At the r²SCAN+U level, Co3TeO6 (C2/c) shows a bulk modulus of 135 GPa.
At the DFT (r2SCAN) level, Zr2Rh2PbBi (P-4m2) shows a bulk modulus of 131 GPa.
At the DFT (r2SCAN) level, CsRu2As2 (I4/mmm) shows a bulk modulus of 43 GPa.
According to DFT (r2SCAN), Sr2InTaO6 (Fm-3m) has a bulk modulus of 166 GPa.
According to DFT (r2SCAN), Ca2SiB7 (Pmc21) has a bulk modulus of 136 GPa.
At the DFT (r2SCAN) level, Hf6Al2O (I4/mmm) shows a bulk modulus of 132 GPa.
At the DFT (r2SCAN) level, Lu2YAl3 (P-3m1) shows a bulk modulus of 70 GPa.
At the DFT-PBE level, D022 MoNi3 shows a bulk modulus of 232 GPa.
According to DFT-PBE, IrIn2 (Fddd) has a bulk modulus of 110 GPa.
At the DFT (r2SCAN) level, Gd3CdN (Pm-3m) shows a bulk modulus of 79 GPa.
At the DFT (r2SCAN) level, ThCoC2 (Amm2) shows a bulk modulus of 196 GPa.
At the DFT (r2SCAN) level, BaZnSb2 (I4/mmm) shows a bulk modulus of 42 GPa.